1. Be(N3)Cl [P2/c, monoclinic]: r2SCAN meta-GGA formation energy -0.40 eV/atom
2. MgInCl3 [R3m]: r2SCAN meta-GGA formation energy -1.67 eV/atom
3. RbTaF6 [R-3]: r2SCAN meta-GGA formation energy -3.52 eV/atom
4. Zr4O2N3F3 [P1, triclinic]: r2SCAN+D4 formation energy -3.10 eV/atom
5. In(SH)S [Pmn21, orthorhombic]: r2SCAN meta-GGA formation energy -0.53 eV/atom
6. LiTlO [R-3m, rhombohedral]: rev-vdW-DF2 formation energy -1.29 eV/atom
7. NaCu2S2 [Pnnm, orthorhombic]: rev-vdW-DF2 formation energy -0.52 eV/atom
8. K2NaAuO2 [Ibam]: r2SCAN+rVV10 formation energy -1.13 eV/atom
9. SrGeC3 [P6/mmm, hexagonal]: r2SCAN meta-GGA formation energy -0.23 eV/atom
10. Re3N [P-6m2, hexagonal]: r2SCAN meta-GGA formation energy -0.10 eV/atom
11. Ho2SbTe [P-6m2, hexagonal]: r2SCAN+rVV10 formation energy -1.44 eV/atom
12. Zr(CN2)2 [C2/c, monoclinic]: r2SCAN+rVV10 formation energy -0.59 eV/atom
13. α-Mg3Bi2 [P-3m1]: r2SCAN+rVV10 formation energy -0.31 eV/atom; vs lab value: formation enthalpy -36.5 kcal/mol, or -0.317 eV/atom
14. LiI3 [C2, monoclinic]: r2SCAN+D4 formation energy -0.66 eV/atom
15. perovskite scandium chromite: r2SCAN+U formation energy -3.14 eV/atom
16. IrSn3As3 [Cm, monoclinic]: r2SCAN+rVV10 formation energy -0.22 eV/atom
17. CsTaB2O6 [Cm, monoclinic]: PBE0 formation energy -2.69 eV/atom
18. GaSiS [P-3m1]: r2SCAN+rVV10 formation energy -0.49 eV/atom
19. Na5SnTe [P63/mmc, hexagonal]: r2SCAN meta-GGA formation energy -0.56 eV/atom
20. MgCdSn2P4 [Pc]: r2SCAN meta-GGA formation energy -0.29 eV/atom
21. RbNaSiO3 [P21, monoclinic]: r2SCAN meta-GGA formation energy -2.51 eV/atom
22. Li3MnCuAs2 [Pmm2, orthorhombic]: r2SCAN meta-GGA formation energy -0.57 eV/atom
23. WMoO6 [Pc]: r2SCAN+rVV10 formation energy -2.21 eV/atom
24. NaBe4AlP4 [I-4m2, tetragonal]: r2SCAN+rVV10 formation energy -0.41 eV/atom